formula	space group	method	result
O4 Sc2 Y1	Cmcm	r2SCAN meta-GGA	density 4.86 g/cm^3; formation energy ΔE_cp relative to the most competing phases 32 meV per atom; atomization energy per atom 7.01 eV per atom; density of states at the Fermi level 0.14 per eV per atom
CsRb2As2Cl9	P-3m1	r²SCAN+rVV10	density 3.25 g/cm^3; formation energy ΔE_cp relative to the most competing phases -1 meV per atom; atomization energy per atom 3.03 eV per atom
Mn1 Pt4	C2/m	r2SCAN meta-GGA	density 18.41 g/cm^3; formation energy ΔE_cp relative to the most competing phases 25 meV per atom; density of states at the Fermi level 0.85 per eV per atom
Li4WO5	I4	r2SCAN meta-GGA	density 5.48 g/cm^3; formation energy ΔE_cp relative to the most competing phases 31 meV per atom; atomization energy per atom 5.20 eV per atom
Mg3NiTi4N8	P-4m2	r2SCAN meta-GGA	density 4.73 g/cm^3; formation energy ΔE_cp relative to the most competing phases 46 meV per atom; atomization energy per atom 5.55 eV per atom
Ca2AuSi3	Fmmm	r2SCAN meta-GGA	density 4.71 g/cm^3; formation energy ΔE_cp relative to the most competing phases -75 meV per atom; atomization energy per atom 4.29 eV per atom; density of states at the Fermi level 0.12 per eV per atom
Sc2HfN3	P63/mmc	r2SCAN meta-GGA	density 7.52 g/cm^3; formation energy ΔE_cp relative to the most competing phases 73 meV per atom; atomization energy per atom 6.89 eV per atom; density of states at the Fermi level 0.19 per eV per atom
Cu1 Se4 Tl2 V1	Pmn2_1	r²SCAN+rVV10	density 6.65 g/cm^3; atomization energy per atom 3.65 eV per atom
Au5 K1	P6/mmm	r2SCAN meta-GGA	density 13.25 g/cm^3; formation energy ΔE_cp relative to the most competing phases -43 meV per atom; atomization energy per atom 3.24 eV per atom; density of states at the Fermi level 0.22 per eV per atom
TiNbAl	I4mm	DFT (PBEsol)	density 5.62 g/cm^3; formation energy ΔE_cp relative to the most competing phases 146 meV per atom; density of states at the Fermi level 1.27 per eV per atom
Sc6Cu23	Fm-3m	r2SCAN meta-GGA	density 7.17 g/cm^3; formation energy ΔE_cp relative to the most competing phases 27 meV per atom; atomization energy per atom 4.10 eV per atom; density of states at the Fermi level 0.61 per eV per atom
1T-vanadium(IV) sulfide	-	r²SCAN+rVV10	density 3.62 g/cm^3; formation energy ΔE_cp relative to the most competing phases 27 meV per atom; atomization energy per atom 4.73 eV per atom
Th5Ni2Sb4Te4	I-4	r²SCAN+rVV10	density 8.87 g/cm^3; formation energy ΔE_cp relative to the most competing phases 123 meV per atom; atomization energy per atom 5.26 eV per atom
Ba1 La2 Pd1 Pt2	P2_1/m	r²SCAN+rVV10	density 9.58 g/cm^3; formation energy ΔE_cp relative to the most competing phases 14 meV per atom; atomization energy per atom 5.56 eV per atom; density of states at the Fermi level 0.56 per eV per atom
Na6Ca(SO4)4	C2	r²SCAN+rVV10	density 2.72 g/cm^3; formation energy ΔE_cp relative to the most competing phases 19 meV per atom; atomization energy per atom 4.55 eV per atom
Ge4 La1 Ni6	P-6m2	r2SCAN meta-GGA	density 8.44 g/cm^3; formation energy ΔE_cp relative to the most competing phases 42 meV per atom; atomization energy per atom 4.74 eV per atom; density of states at the Fermi level 0.59 per eV per atom